Relaxed structures from a DFT study of S substituting for Mo at the coincidence interface of tetragonal MoSi2(110) with O-terminated α-quartz SiO2(0001)

They can include metastable forms and reference structures, such as a clean host or a free molecule. Learned potentials proposed many of the starting structures, and made any amorphous part.

A periodic cell (Mo46O84SSi129), relaxed in r2SCAN with the first 48 atoms held:
260
Lattice="13.5521 0 0 6.7438 11.755 0 -0.2335 0.089 22.9267" pbc="T T T"
Si 16.516 5.208 0.252
Si 14.206 8.975 0.281
Si 16.353 10.419 0.336
Si 7.395 2.476 0.444
Si 11.933 5.32 0.374
Si 7.378 5.059 0.493
Si 9.69 6.48 0.521
Si 7.354 10.395 0.459
Si 11.919 10.469 0.474
Mo 9.691 11.632 0.635
Si 2.939 2.711 0.666
Mo 9.672 3.852 0.741
Mo 14.16 3.919 0.703
Mo 7.372 7.801 0.739
Mo 16.52 7.82 0.676
Mo 18.681 11.581 0.721
Si 5.207 1.284 0.845
Mo 5.17 3.839 0.82
Si 14.221 6.475 0.783
Mo 11.906 7.844 0.814
Mo 14.148 11.671 0.774
Si 9.551 1.259 0.918
Si 5.196 6.381 0.853
Si 9.777 9.135 0.862
Si 18.684 9.075 0.961
Si 13.561 1.619 1.105
Si 11.735 5.017 20.385
Si 16.52 6.663 20.63
Si 7.005 3.799 20.745
Si 12.997 10.16 20.708
Si 10.858 0.272 20.845
Si 2.146 1.629 20.866
O 11.549 3.495 20.899
Si 7.978 8.313 20.953
O 2.802 5.294 21.49
O 13.618 8.91 21.526
O 2.365 0.235 21.636
O 16.378 7.924 21.607
O 7.434 2.557 21.688
O 6.739 5.064 21.739
O 11.591 6.006 21.662
O 17.234 10.795 21.851
O 12.468 11.173 21.883
O 11.331 1.356 22
O 8.478 7.139 22.009
O 7.2 9.367 21.969
O 1.94 2.75 22.056
Si 11.523 3.014 22.494
Si 4.033 0.563 2.939
Mo 1.803 1.884 2.882
Si 8.58 3.206 2.91
Si 13.052 3.308 2.928
Si 6.307 4.483 2.926
Si 10.81 4.503 2.856
Si 15.313 4.531 2.895
Mo 8.559 5.829 2.942
Si 10.825 7.13 2.941
Si 15.357 7.147 2.916
Si 8.517 8.41 2.933
Si 13.064 8.454 2.915
Si 8.553 11.036 2.889
Si 13.075 11.02 2.902
Si 17.551 11.033 2.888
Si 8.538 0.552 3.006
Mo 6.294 1.892 3.007
Mo 10.84 1.87 2.989
Si 4.052 3.23 2.963
Mo 4.04 5.833 3.011
Mo 13.077 5.841 2.961
Si 6.315 7.116 2.977
Si 17.537 8.42 3.024
Mo 6.298 9.729 3.019
Mo 10.79 9.745 3.018
Mo 15.331 9.729 3.009
Si 13.072 0.473 3.067
Si 5.197 1.246 5.181
Si 0.674 1.26 5.209
Si 9.723 1.259 5.207
Si 2.9 2.548 5.182
Si 7.444 2.552 5.218
Si 11.946 2.557 5.22
Mo 14.208 3.846 5.19
Mo 5.174 3.859 5.219
Mo 9.701 3.857 5.208
Si 2.904 5.168 5.228
Si 7.45 5.164 5.192
Si 11.95 5.168 5.214
Si 5.154 6.461 5.21
Si 9.669 6.452 5.18
Si 14.186 6.468 5.184
Mo 7.421 7.776 5.241
Mo 11.942 7.769 5.218
Si 5.172 9.083 5.24
Si 9.687 9.08 5.199
Si 14.207 9.093 5.199
Si 7.42 10.37 5.233
Si 11.937 10.382 5.221
Si 16.437 10.379 5.215
Mo 9.654 11.71 5.202
Mo 14.188 11.696 5.23
Mo 18.71 11.686 5.25
Mo 16.451 7.77 5.251
Si 4.053 0.581 7.412
Mo 1.782 1.9 7.445
Mo 6.319 1.898 7.449
Si 4.059 3.211 7.447
Si 10.822 7.107 7.447
Mo 10.801 9.726 7.448
Si 8.577 0.609 7.465
Si 13.059 0.602 7.484
Mo 10.824 1.923 7.474
Si 8.591 3.211 7.504
Si 13.074 3.205 7.525
Si 6.302 4.5 7.48
Si 10.825 4.487 7.542
Si 15.33 4.504 7.518
Mo 4.035 5.81 7.462
Mo 8.564 5.794 7.48
Mo 13.085 5.802 7.478
Si 6.293 7.091 7.499
Si 15.332 7.138 7.488
Si 8.561 8.404 7.483
Si 13.073 8.429 7.48
Si 17.563 8.424 7.482
Mo 6.276 9.692 7.523
Mo 15.323 9.762 7.496
Si 8.546 11.037 7.465
Si 13.059 11.047 7.494
Si 17.575 11.063 7.524
Si 5.139 1.262 9.63
Si 2.946 2.47 9.631
Mo 5.153 3.831 9.603
Mo 9.638 11.693 9.634
Si 0.627 1.28 9.671
Si 9.805 1.275 9.739
Si 7.375 2.56 9.725
Si 7.464 5.129 9.725
Si 2.96 5.249 9.746
Si 9.715 6.445 9.695
Si 14.232 6.5 9.728
Mo 7.463 7.75 9.687
Mo 11.967 7.752 9.661
Mo 16.472 7.826 9.697
Si 9.751 9.041 9.734
Si 7.5 10.409 9.686
Si 11.868 10.375 9.749
Mo 14.115 11.745 9.691
Mo 18.747 11.729 9.654
Mo 14.316 3.828 9.784
Mo 9.728 3.861 9.799
Si 12.057 5.075 9.759
Si 5.121 6.39 9.784
Si 14.192 9.13 9.757
Si 16.348 10.501 9.825
S 5.395 9.22 9.878
Mo 11.982 2.452 10.76
Si 6.74 0.555 11.92
O 9.949 3.736 11.929
Si 15.591 3.951 11.876
Si 7.585 6.8 11.909
Si 16.642 8.807 11.912
Si 8.95 11.383 11.892
Si 12.298 7.594 11.991
O 3.498 3.254 12.32
O 5.395 1.322 12.485
O 12.496 1.97 12.572
O 7.587 11.791 12.697
O 8.656 5.914 12.762
O 6.232 6.789 12.848
O 13.59 6.993 12.776
O 18.056 8.896 12.764
O 9.63 10.233 12.799
O 15.589 9.63 12.858
O 15.28 4.925 13.139
Si 9.363 4.495 13.22
O 11.321 8.132 13.17
O 7.599 0.238 13.261
Si 4.486 2.395 13.31
Si 13.384 1.014 13.531
Si 5.464 7.959 13.676
Si 10.456 9.328 13.832
Si 14.341 6.043 13.853
Si 15.193 10.774 13.927
O 8.204 3.642 14.031
O 5.528 3.368 14.066
O 3.494 1.587 14.302
O 10.57 4.872 14.251
O 6.65 8.861 14.329
O 12.385 0.126 14.448
O 14.386 1.869 14.494
O 11.518 10.313 14.547
O 16.51 11.401 14.587
O 13.2 5.297 14.702
O 15.347 6.963 14.724
O 4.5 7.254 14.759
O 9.353 8.632 14.769
Si 6.879 3.517 14.97
O 14.192 10.094 14.992
Si 2.233 1.797 15.315
Si 11.726 5.104 15.353
Si 7.863 8.687 15.397
Si 17.85 11.723 15.425
Si 16.699 7.058 15.621
Si 12.716 10.23 15.638
O 6.677 4.853 15.854
O 6.969 2.229 15.96
O 2.409 3.208 16.055
O 7.655 7.295 16.145
O 10.856 1.342 16.236
O 11.386 6.445 16.201
O 2.27 0.555 16.346
O 11.849 3.811 16.314
O 3.336 5.675 16.419
O 7.822 9.936 16.399
O 18.11 10.489 16.444
O 12.466 8.902 16.49
O 12.642 11.587 16.494
O 16.537 8.333 16.603
Si 7.256 5.939 16.894
Si 6.547 1.172 17.117
Si 2.678 4.385 17.123
Si 11.294 2.571 17.186
Si 11.943 7.568 17.223
Si 8.475 11.105 17.283
Si 17.338 9.467 17.444
O 8.612 5.341 17.539
O 14.805 4.819 17.748
O 7.912 0.752 17.896
O 9.993 3.096 17.998
O 6.107 6.308 17.969
O 13.236 6.992 17.992
O 5.402 1.785 18.085
O 12.467 2.044 18.176
O 3.727 3.856 18.218
O 10.717 8.039 18.178
O 9.707 10.522 18.166
O 7.269 11.65 18.192
O 4.911 8.723 18.349
O 16.248 10.331 18.287
Si 9.352 4.437 18.647
Si 14.172 5.922 18.753
Si 5.559 7.395 19.042
Si 15.337 11.497 18.961
Si 13.246 0.946 19.075
Si 4.541 2.753 19.063
Si 10.35 9.338 19.077
O 10.567 5.301 19.294
O 15.386 6.699 19.465
O 8.226 4.048 19.727
O 13.217 5.132 19.776
O 11.72 9.815 19.778
O 14.138 10.839 19.804
O 9.574 0.613 19.934
O 3.446 1.933 19.937
O 4.435 6.677 19.929
O 6.865 7.816 19.914
O 18.9 11.821 19.91
O 0.763 1.693 20.026
O 5.607 3.509 19.999
O 9.247 8.919 20.191

A periodic cell (Mo46O84SSi129), relaxed in r2SCAN with the first 48 atoms held:
260
Lattice="13.5521 0 0 6.7438 11.755 0 -0.2335 0.089 22.9267" pbc="T T T"
Si 16.516 5.208 0.252
Si 14.206 8.975 0.281
Si 16.353 10.419 0.336
Si 7.395 2.476 0.444
Si 11.933 5.32 0.374
Si 7.378 5.059 0.493
Si 9.69 6.48 0.521
Si 7.354 10.395 0.459
Si 11.919 10.469 0.474
Mo 9.691 11.632 0.635
Si 2.939 2.711 0.666
Mo 9.672 3.852 0.741
Mo 14.16 3.919 0.703
Mo 7.372 7.801 0.739
Mo 16.52 7.82 0.676
Mo 18.681 11.581 0.721
Si 5.207 1.284 0.845
Mo 5.17 3.839 0.82
Si 14.221 6.475 0.783
Mo 11.906 7.844 0.814
Mo 14.148 11.671 0.774
Si 9.551 1.259 0.918
Si 5.196 6.381 0.853
Si 9.777 9.135 0.862
Si 18.684 9.075 0.961
Si 13.561 1.619 1.105
Si 11.735 5.017 20.385
Si 16.52 6.663 20.63
Si 7.005 3.799 20.745
Si 12.997 10.16 20.708
Si 10.858 0.272 20.845
Si 2.146 1.629 20.866
O 11.549 3.495 20.899
Si 7.978 8.313 20.953
O 2.802 5.294 21.49
O 13.618 8.91 21.526
O 2.365 0.235 21.636
O 16.378 7.924 21.607
O 7.434 2.557 21.688
O 6.739 5.064 21.739
O 11.591 6.006 21.662
O 17.234 10.795 21.851
O 12.468 11.173 21.883
O 11.331 1.356 22
O 8.478 7.139 22.009
O 7.2 9.367 21.969
O 1.94 2.75 22.056
Si 11.523 3.014 22.494
Si 4.027 0.565 2.941
Mo 1.797 1.885 2.891
Si 8.575 3.204 2.912
Si 13.049 3.305 2.927
Si 6.3 4.481 2.932
Si 10.804 4.5 2.857
Si 15.31 4.529 2.904
Mo 8.55 5.83 2.947
Si 10.818 7.128 2.936
Si 15.354 7.145 2.919
Si 8.513 8.411 2.929
Si 13.059 8.454 2.909
Si 8.548 11.039 2.888
Si 13.068 11.021 2.898
Si 17.547 11.035 2.887
Si 8.533 0.552 3.005
Mo 6.287 1.894 3.01
Mo 10.836 1.867 2.991
Si 4.048 3.232 2.97
Mo 4.035 5.83 3.014
Mo 13.071 5.839 2.959
Si 6.309 7.115 2.976
Si 17.533 8.419 3.018
Mo 6.296 9.729 3.011
Mo 10.784 9.746 3.017
Mo 15.327 9.727 3.009
Si 13.066 0.477 3.073
Si 0.66 1.258 5.229
Si 5.183 1.25 5.186
Si 9.715 1.251 5.202
Si 7.431 2.549 5.224
Si 2.892 2.55 5.194
Si 11.946 2.554 5.223
Mo 9.694 3.849 5.214
Mo 14.206 3.846 5.198
Mo 5.167 3.859 5.238
Si 7.441 5.15 5.202
Si 11.945 5.163 5.21
Si 9.663 6.443 5.174
Si 5.144 6.455 5.208
Si 14.175 6.464 5.177
Mo 7.41 7.773 5.243
Mo 11.926 7.766 5.207
Si 5.154 9.086 5.221
Si 9.678 9.081 5.194
Si 14.191 9.091 5.183
Si 7.409 10.371 5.22
Si 11.922 10.383 5.213
Si 16.432 10.379 5.226
Mo 9.642 11.712 5.208
Mo 14.17 11.7 5.222
Si 2.909 5.172 5.256
Mo 16.449 7.767 5.252
Mo 18.698 11.678 5.258
Si 4.026 0.58 7.418
Si 8.562 0.601 7.44
Si 10.812 7.101 7.438
Mo 15.267 9.755 7.441
Si 13.02 0.6 7.505
Mo 1.758 1.896 7.465
Mo 6.299 1.896 7.466
Mo 10.804 1.919 7.461
Si 4.053 3.223 7.497
Si 8.575 3.202 7.505
Si 6.276 4.498 7.546
Si 10.831 4.479 7.534
Si 15.335 4.513 7.524
Mo 4.034 5.819 7.506
Mo 8.563 5.779 7.475
Mo 13.066 5.81 7.471
Si 6.329 7.06 7.467
Si 15.299 7.136 7.461
Si 8.56 8.4 7.474
Si 13.046 8.424 7.453
Si 17.545 8.451 7.494
Mo 6.287 9.715 7.472
Mo 10.786 9.726 7.453
Si 8.519 11.022 7.47
Si 13.029 11.048 7.477
Si 13.052 3.199 7.567
Si 17.561 11.1 7.621
Si 5.103 1.259 9.617
Si 5.1 7.315 9.626
Mo 9.566 11.683 9.648
Si 9.823 1.259 9.724
Si 14.181 1.334 9.682
Si 2.873 2.479 9.655
Si 7.383 2.555 9.741
Mo 5.149 3.767 9.715
Mo 14.286 3.87 9.74
Si 7.529 5.062 9.736
Si 9.721 6.399 9.684
Si 14.211 6.47 9.707
Mo 7.492 7.667 9.688
Mo 11.944 7.763 9.663
Mo 16.352 7.896 9.674
Si 9.742 9.011 9.734
Si 14.091 9.124 9.704
Mo 18.618 9.95 9.738
Si 11.827 10.399 9.743
Mo 14.116 11.756 9.664
Mo 9.76 3.819 9.8
Si 12.048 5.095 9.775
Si 3.011 5.382 9.838
Si 7.535 10.2 9.798
Si 16.141 10.387 9.775
Mo 12.21 2.457 10.742
S 11.385 0.191 11.031
Si 2.345 4.157 11.729
Si 6.793 0.567 11.908
O 9.876 3.738 11.909
Si 7.566 6.756 11.921
Si 16.68 8.737 11.915
Si 8.938 11.405 11.934
Si 12.329 7.58 11.989
O 3.732 3.325 12.236
O 5.464 1.299 12.532
O 12.746 2.237 12.617
O 18.147 8.855 12.669
O 0.896 0.129 12.78
O 8.675 5.934 12.779
O 13.621 6.955 12.754
O 15.698 9.65 12.841
O 9.63 10.241 12.815
O 6.239 6.728 12.889
O 15.384 4.928 13.085
O 7.72 0.274 13.206
Si 9.393 4.516 13.222
O 11.396 8.181 13.172
Si 4.576 2.425 13.308
Si 13.447 1.148 13.585
Si 5.507 7.947 13.67
Si 14.41 6.005 13.812
Si 10.472 9.331 13.836
Si 15.247 10.787 13.903
O 5.607 3.38 14.094
O 8.277 3.673 14.094
O 10.652 4.901 14.19
O 3.507 1.664 14.259
O 6.689 8.859 14.306
O 12.363 0.258 14.408
O 11.482 10.334 14.595
O 16.526 11.388 14.645
O 14.418 1.894 14.653
O 13.281 5.252 14.677
O 15.381 6.956 14.701
O 9.376 8.571 14.734
O 4.506 7.308 14.754
O 14.173 10.1 14.889
Si 6.939 3.58 15.008
Si 11.793 5.121 15.314
Si 2.317 1.875 15.356
Si 7.903 8.741 15.385
Si 17.878 11.779 15.43
Si 16.708 7.118 15.623
Si 12.739 10.263 15.618
O 6.725 4.96 15.821
O 7.018 2.325 16.036
O 2.536 3.315 16.026
O 11.471 6.491 16.132
O 10.847 1.386 16.245
O 11.858 3.85 16.311
O 7.651 7.428 16.259
O 7.924 10.087 16.255
O 2.414 0.676 16.44
O 12.713 11.643 16.44
O 3.363 5.788 16.5
O 16.536 8.437 16.544
O 12.535 8.951 16.51
O 18.181 10.552 16.455
Si 7.274 6.013 16.913
Si 6.564 1.22 17.131
Si 2.719 4.457 17.144
Si 11.3 2.614 17.186
Si 11.982 7.601 17.195
Si 8.53 11.184 17.265
Si 17.364 9.527 17.423
O 8.625 5.397 17.55
O 14.815 4.833 17.738
O 7.905 0.794 17.939
O 9.995 3.137 17.992
O 6.102 6.313 17.982
O 13.245 7.006 17.998
O 5.376 1.796 18.071
O 10.733 8.06 18.131
O 7.273 11.687 18.139
O 12.467 2.076 18.18
O 9.698 10.527 18.179
O 3.737 3.907 18.256
O 4.902 8.732 18.33
O 16.272 10.386 18.268
Si 9.348 4.468 18.649
Si 14.173 5.925 18.751
Si 5.551 7.412 19.04
Si 15.338 11.517 18.973
Si 13.245 0.958 19.057
Si 4.534 2.765 19.066
Si 10.353 9.332 19.066
O 10.562 5.323 19.308
O 15.385 6.698 19.468
O 8.215 4.061 19.717
O 13.213 5.128 19.765
O 11.72 9.808 19.778
O 14.145 10.827 19.8
O 3.438 1.938 19.93
O 4.433 6.691 19.93
O 6.855 7.836 19.915
O 18.893 11.83 19.889
O 9.565 0.628 19.957
O 0.762 1.682 20.026
O 5.608 3.496 20.01
O 9.255 8.893 20.177

A periodic cell (Mo46O84SSi129), relaxed in r2SCAN with the first 48 atoms held:
260
Lattice="13.5521 0 0 6.7438 11.755 0 -0.2335 0.089 22.9267" pbc="T T T"
Si 16.516 5.208 0.252
Si 14.206 8.975 0.281
Si 16.353 10.419 0.336
Si 7.395 2.476 0.444
Si 11.933 5.32 0.374
Si 7.378 5.059 0.493
Si 9.69 6.48 0.521
Si 7.354 10.395 0.459
Si 11.919 10.469 0.474
Mo 9.691 11.632 0.635
Si 2.939 2.711 0.666
Mo 9.672 3.852 0.741
Mo 14.16 3.919 0.703
Mo 7.372 7.801 0.739
Mo 16.52 7.82 0.676
Mo 18.681 11.581 0.721
Si 5.207 1.284 0.845
Mo 5.17 3.839 0.82
Si 14.221 6.475 0.783
Mo 11.906 7.844 0.814
Mo 14.148 11.671 0.774
Si 9.551 1.259 0.918
Si 5.196 6.381 0.853
Si 9.777 9.135 0.862
Si 18.684 9.075 0.961
Si 13.561 1.619 1.105
Si 11.735 5.017 20.385
Si 16.52 6.663 20.63
Si 7.005 3.799 20.745
Si 12.997 10.16 20.708
Si 10.858 0.272 20.845
Si 2.146 1.629 20.866
O 11.549 3.495 20.899
Si 7.978 8.313 20.953
O 2.802 5.294 21.49
O 13.618 8.91 21.526
O 2.365 0.235 21.636
O 16.378 7.924 21.607
O 7.434 2.557 21.688
O 6.739 5.064 21.739
O 11.591 6.006 21.662
O 17.234 10.795 21.851
O 12.468 11.173 21.883
O 11.331 1.356 22
O 8.478 7.139 22.009
O 7.2 9.367 21.969
O 1.94 2.75 22.056
Si 11.523 3.014 22.494
Si 4.034 0.568 2.938
Mo 1.804 1.89 2.876
Si 8.579 3.21 2.908
Si 13.053 3.315 2.924
Si 6.309 4.489 2.925
Si 10.811 4.511 2.853
Si 15.316 4.537 2.893
Mo 8.562 5.832 2.932
Si 10.825 7.135 2.941
Si 15.359 7.152 2.919
Si 8.519 8.418 2.936
Si 13.066 8.459 2.912
Si 8.554 11.04 2.887
Si 13.074 11.025 2.901
Si 17.553 11.038 2.891
Si 8.538 0.557 3.004
Mo 6.295 1.897 3.003
Mo 10.84 1.88 2.978
Si 4.052 3.236 2.961
Mo 4.039 5.839 3.008
Mo 13.079 5.848 2.959
Si 6.315 7.121 2.977
Si 17.539 8.426 3.021
Mo 6.302 9.733 3.008
Mo 10.792 9.75 3.013
Mo 15.332 9.733 3.003
Si 13.078 0.474 3.063
Si 0.675 1.269 5.202
Si 5.194 1.256 5.178
Si 9.724 1.27 5.196
Si 2.901 2.558 5.177
Si 7.442 2.565 5.212
Si 11.949 2.569 5.21
Mo 5.176 3.867 5.211
Mo 9.702 3.868 5.197
Mo 14.211 3.86 5.183
Si 2.91 5.18 5.221
Si 7.45 5.178 5.192
Si 11.952 5.179 5.21
Si 5.162 6.474 5.214
Si 9.672 6.463 5.181
Si 14.191 6.48 5.185
Mo 7.43 7.769 5.223
Mo 11.945 7.779 5.213
Si 5.171 9.087 5.226
Si 9.684 9.091 5.198
Si 14.209 9.1 5.185
Si 7.417 10.374 5.247
Si 11.935 10.391 5.219
Si 16.441 10.389 5.213
Mo 9.656 11.721 5.19
Mo 14.187 11.706 5.224
Mo 18.699 11.709 5.228
Mo 16.461 7.785 5.256
Si 4.04 0.587 7.404
Si 8.572 0.634 7.436
Mo 1.781 1.924 7.434
Mo 6.312 1.911 7.449
Si 4.056 3.225 7.442
Mo 6.321 9.745 7.411
Mo 10.811 9.736 7.447
Si 13.071 0.609 7.466
Mo 10.824 1.943 7.457
Si 8.586 3.233 7.49
Si 13.076 3.221 7.515
Si 6.301 4.524 7.469
Si 10.829 4.507 7.53
Si 15.337 4.522 7.509
Mo 4.044 5.816 7.456
Mo 8.569 5.805 7.469
Mo 13.09 5.821 7.472
Si 10.823 7.124 7.451
Si 6.294 7.159 7.538
Si 15.353 7.152 7.49
Si 8.55 8.417 7.49
Si 13.076 8.444 7.474
Si 17.607 8.441 7.54
Mo 15.316 9.781 7.483
Si 8.528 11.038 7.47
Si 13.05 11.061 7.484
Si 17.622 11.051 7.511
Si 5.102 1.276 9.619
Si 14.169 1.295 9.64
Si 2.932 2.466 9.628
Mo 5.145 3.85 9.601
Si 16.248 10.639 9.648
Mo 9.594 11.686 9.616
Mo 11.969 0.06 9.662
Si 9.767 1.355 9.698
Si 7.377 2.59 9.719
Si 7.441 5.117 9.716
Si 2.97 5.278 9.733
Si 5.178 6.434 9.746
Si 9.71 6.472 9.688
Si 14.236 6.502 9.708
Mo 7.492 7.698 9.742
Mo 11.985 7.773 9.669
Mo 16.47 7.827 9.723
Si 9.736 9.068 9.735
Si 7.386 10.279 9.678
Si 11.851 10.391 9.745
Mo 14.094 11.777 9.692
Mo 14.32 3.849 9.773
Mo 9.732 3.891 9.771
Si 12.058 5.099 9.755
Si 14.206 9.139 9.77
Mo 11.965 2.501 10.742
S 17.912 9.782 10.697
Si 6.729 0.565 11.93
O 10.013 3.705 11.922
Si 15.612 3.941 11.853
Si 8.913 11.332 11.869
Si 7.606 6.751 11.976
Si 12.335 7.59 12.002
Si 16.568 8.638 12.116
O 3.53 3.269 12.31
O 5.373 1.304 12.49
O 12.51 1.958 12.543
O 7.57 11.743 12.701
O 8.717 5.869 12.779
O 13.626 6.982 12.796
O 9.655 10.231 12.79
O 6.257 6.628 12.925
O 15.53 9.641 12.864
O 15.268 4.873 13.137
Si 9.428 4.452 13.225
O 11.363 8.138 13.182
O 17.805 8.464 13.167
O 7.59 0.249 13.27
Si 4.497 2.404 13.316
Si 13.373 0.992 13.511
Si 10.446 9.303 13.832
Si 14.394 6.029 13.863
Si 5.47 7.685 13.872
Si 15.165 10.778 13.948
O 8.264 3.602 14.041
O 5.573 3.354 14.055
O 10.651 4.83 14.24
O 3.494 1.618 14.314
O 12.36 0.106 14.414
O 6.608 8.729 14.386
O 14.377 1.834 14.485
O 11.461 10.281 14.618
O 16.49 11.379 14.614
O 15.494 6.926 14.653
O 9.321 8.567 14.71
O 13.266 5.333 14.773
Si 6.923 3.502 14.967
O 14.154 10.098 15
O 4.696 6.924 15.066
Si 2.22 1.8 15.313
Si 11.77 5.107 15.37
Si 7.867 8.653 15.411
Si 17.845 11.729 15.419
Si 16.75 6.994 15.695
Si 12.69 10.219 15.672
O 6.734 4.854 15.831
O 6.981 2.224 15.974
O 2.361 3.225 16.036
O 10.866 1.374 16.189
O 11.379 6.457 16.184
O 7.705 7.308 16.252
O 7.849 9.966 16.327
O 2.277 0.581 16.371
O 11.881 3.83 16.352
O 16.58 8.373 16.523
O 12.495 8.895 16.546
O 18.131 10.534 16.477
O 12.624 11.589 16.504
O 3.166 5.7 16.625
Si 7.279 5.915 16.916
Si 6.571 1.154 17.124
Si 11.315 2.566 17.181
Si 2.611 4.313 17.194
Si 11.959 7.541 17.235
Si 8.49 11.098 17.269
Si 17.365 9.466 17.431
O 8.631 5.297 17.541
O 7.947 0.705 17.864
O 14.748 4.653 17.883
O 10.016 3.066 18.014
O 6.121 6.25 17.996
O 13.254 6.911 17.96
O 5.458 1.752 18.135
O 9.719 10.482 18.134
O 12.484 2.002 18.153
O 3.728 3.766 18.202
O 10.745 8.004 18.21
O 7.285 11.604 18.204
O 4.932 8.685 18.312
O 16.265 10.287 18.305
Si 9.369 4.406 18.654
Si 14.178 5.874 18.782
Si 5.57 7.368 19.038
Si 15.352 11.466 18.956
Si 13.259 0.918 19.069
Si 4.563 2.715 19.082
Si 10.358 9.32 19.077
O 10.584 5.288 19.279
O 15.403 6.681 19.445
O 8.24 4.035 19.739
O 11.72 9.818 19.778
O 14.141 10.833 19.8
O 9.58 0.6 19.924
O 13.233 5.156 19.853
O 4.44 6.679 19.938
O 6.871 7.811 19.909
O 18.907 11.814 19.918
O 0.776 1.685 20.007
O 3.471 1.906 19.965
O 5.606 3.52 20.002
O 9.248 8.92 20.19
